{"formula": "β-gallium oxide", "sg": "C2/m", "case": "Al–Li complex (Al_{Ga}–Li_{Ga}), charge 0, spin 1, on the Ga site with 4 O at a mean 1.84 Å and the Ga site with 6 O at a mean 2.00 Å, about C1 symmetry, nucleus: Li with 4 O at 1.84 to 1.98 Å, part of the defect, 1.96 Å from the atom with the most spin", "xc": "hybrid DFT (HSE06)", "p-projected spin magnetization within the atom's PAW sphere [electrons]": -0.002}
{"formula": "BN", "sg": "F-43m", "case": "Mg on B's site next to Si on B's site, charge +1, spin 1/2, about Cs symmetry, nucleus: N with 4 B at 1.56 to 1.57 Å, 2.31 Å from the atom with the most spin, mean of 2 alike", "xc": "hybrid DFT (HSE06)", "p-projected spin magnetization within the atom's PAW sphere [electrons]": 0.062}
{"formula": "alpha-Al2O3", "sg": "R-3c", "case": "Ga on Al's site next to N on O's site, charge 0, spin 1/2, about C1 symmetry, nucleus: O with 4 Al at 1.87 to 2.02 Å, 2.66 Å from the atom with the most spin", "xc": "hybrid DFT (HSE06)", "p-projected spin magnetization within the atom's PAW sphere [electrons]": 0.035}
{"formula": "monoclinic ZrO2", "sg": "P21/c", "case": "Al on Zr's site next to Si on Zr's site, charge 0, spin 1/2, about C1 symmetry, nucleus: O with 1 Si at 1.64 Å, 1 Al at 2.00 Å and 1 Zr at 2.23 Å, 4.25 Å from the atom with the most spin", "xc": "hybrid DFT (HSE06)", "remark": "a lower, rearranged state exists", "p-projected spin magnetization within the atom's PAW sphere [electrons]": 0.019}
{"formula": "cubic yttrium oxide", "case": "substitutional Hf on the Y site, charge 0, spin 1/2, on the Y site with 6 O at a mean 2.28 Å, about C1 symmetry, nucleus: O with 4 Y at 2.22 to 2.29 Å, 2.24 Å from the atom with the most spin", "xc": "hybrid DFT (HSE06)", "p-projected spin magnetization within the atom's PAW sphere [electrons]": 0.014}
{"formula": "ferroelectric orthorhombic hafnium oxide", "case": "substitutional Y on the Hf site, charge +1, spin 1, about C1 symmetry, nucleus: O with 3 Hf at 2.07 to 2.18 Å, 6.69 Å from the atom with the most spin", "xc": "hybrid DFT (HSE06)", "remark": "a lower, rearranged state exists; the defect's images may have set the spin's place; the electron may be partly the host's own", "p-projected spin magnetization within the atom's PAW sphere [electrons]": 0.036}
{"formula": "wurtzite AlN", "sg": "P63mc", "case": "Cr on Al's site, charge +2, spin 1/2, about Cs symmetry, nucleus: N with 1 Cr at 1.80 Å and 3 Al at 1.97 to 1.99 Å, 1.8 Å from the atom with the most spin, mean of 2 alike", "xc": "hybrid DFT (HSE06)", "p-projected spin magnetization within the atom's PAW sphere [electrons]": -0.025}
{"formula": "GaN (gallium nitride)", "case": "substitutional Ag on the Ga site, charge 0, spin 1, about Cs symmetry, nucleus: N with 3 Ga at 1.89 to 1.92 Å and 1 Ag at 2.13 Å, 3.49 Å from the atom with the most spin, mean of 2 alike", "xc": "hybrid DFT (HSE06)", "p-projected spin magnetization within the atom's PAW sphere [electrons]": 0.126}
{"formula": "quartz-type germanium dioxide", "case": "N–Y complex (N_{O}–Y_{Ge}), charge 0, spin 1, about C1 symmetry, nucleus: O with 2 Ge at 1.73 to 1.74 Å, 2.78 Å from the atom with the most spin", "xc": "hybrid DFT (HSE06)", "p-projected spin magnetization within the atom's PAW sphere [electrons]": 0.013}
{"formula": "ZnO (zinc oxide)", "case": "Cu–N complex (Cu_{Zn}–N_{O}), charge +3, spin 1/2, about Cs symmetry, nucleus: O with 4 Zn at 1.91 to 2.10 Å, 4.01 Å from the atom with the most spin", "xc": "hybrid DFT (HSE06)", "remark": "may be spin-contaminated", "p-projected spin magnetization within the atom's PAW sphere [electrons]": -0.012}
{"formula": "ordered Hf₀.₅Zr₀.₅O₂", "sg": "Pc", "case": "Sc–H complex (Sc_{Hf}–Hᵢ), polar orthorhombic phase, Hf and Zr in alternate (001) planes, charge +1, spin 1/2, about C1 symmetry, nucleus: O with 2 Zr at 2.04 to 2.14 Å and 1 Hf at 2.15 Å, 2.77 Å from the atom with the most spin", "xc": "hybrid DFT (HSE06)", "p-projected spin magnetization within the atom's PAW sphere [electrons]": 0.021}
{"formula": "4H-SiC", "sg": "P63mc", "case": "O on C's site next to Si on C's site, 4H polytype, charge +1, spin 1/2, on the hexagonal site of C and the quasi-cubic site of C, about Cs symmetry, nucleus: O with 3 Si at 1.78 to 1.81 Å, part of the defect, 2.7 Å from the atom with the most spin", "xc": "hybrid DFT (HSE06)", "remark": "this charge is never the stable one", "p-projected spin magnetization within the atom's PAW sphere [electrons]": 0.039}
{"formula": "MgO (magnesium oxide)", "case": "B–vacancy complex (B_{Mg}–V_{O}), charge +2, spin 1/2, about Cs symmetry, nucleus: O with 6 Mg at 2.08 to 2.13 Å, 3.67 Å from the atom with the most spin", "xc": "hybrid DFT (HSE06)", "p-projected spin magnetization within the atom's PAW sphere [electrons]": 0.012}
{"formula": "ZrSiO₄ (zirconium silicate)", "sg": "I4₁/amd", "case": "Y–vacancy complex (Y_{Zr}–V_{O}), charge 0, spin 1/2, about Cs symmetry, nucleus: O with 1 Si at 1.62 Å, 1 Zr at 2.12 Å and 1 Y at 2.34 Å, 3.53 Å from the atom with the most spin, mean of 2 alike", "xc": "hybrid DFT (HSE06)", "remark": "this charge is never the stable one", "p-projected spin magnetization within the atom's PAW sphere [electrons]": 0.007}
{"formula": "hexagonal La2O3", "sg": "P-3m1", "case": "Zn on La's site, charge +2, spin 3/2, about C3v symmetry, nucleus: O with 5 La at 2.69 to 2.77 Å and 3 O at 2.95 to 3.08 Å, with the most spin, mean of 3 alike", "xc": "hybrid DFT (HSE06)", "remark": "a lower, rearranged state exists; the ground state is unsure", "p-projected spin magnetization within the atom's PAW sphere [electrons]": 0.691}
{"formula": "bixbyite indium oxide", "sg": "Ia3̄", "case": "substitutional Be on the In site, charge +1, spin 1, on the In site with 6 O at a mean 2.19 Å, about C1 symmetry, nucleus: Be with 3 O at 1.59 to 1.66 Å, part of the defect, 2.95 Å from the atom with the most spin", "xc": "hybrid DFT (HSE06)", "remark": "a lower, rearranged state exists", "p-projected spin magnetization within the atom's PAW sphere [electrons]": -0.002}